Simulation summary

tetragonal CaMg2Si2Sr (P4/nmm)
functional: DFT-HSE06
computed band gap: 0.17 eV